First-principles data

La2Mn2GaGe3 in I-4m2, transition: Curie; PBE linear response; Weiss constant θ from linear-response J_ij: 1035 K
half-Heusler LiGaSi; PBE; modulus of rigidity: 47 GPa; Young's modulus of elasticity: 112 GPa
Rb2MgMnF6 in P4/mmm; HSE06; redshift of the HSE06 gap E_g upon FM alignment of the moments: 0.90 eV; E_g (HSE06, FM): 5.13 eV
MgSnSeBr2 in Cmcm; r²SCAN+rVV10; crystallographic density D_x: 4.63 g/cm³; decomposition energy ΔE_d (compound minus competing phases): 41 meV per atom; cohesive energy: 3.37 eV per atom
Fe2ScOsO8 in Cmmm; r²SCAN+U; total magnetic moment per atom: 0.00 μB per atom
KAsF6 in R-3; r²SCAN+rVV10; total magnetic moment per atom: 0.00 μB per atom
KMgAlP2 in Cmme; LAK; theoretical E_g (direct): 2.73 eV
YAu8In in P4/m; PBE; cell volume per atom: 19.2 Å³ per atom
Fe2TiO6 in P312; r²SCAN+U; crystallographic density D_x: 4.75 g/cm³; decomposition energy ΔE_d (compound minus competing phases): 177 meV per atom
Sr2CoRuO6 in Cmc21; r²SCAN+U; theoretical band gap: 1.29 eV
Cr2TaNbO8 in Imm2; PBEsol; crystallographic density D_x: 6.55 g/cm³
RbNbF6 in Fm-3m; HSE06; theoretical E_g (direct): 7.77 eV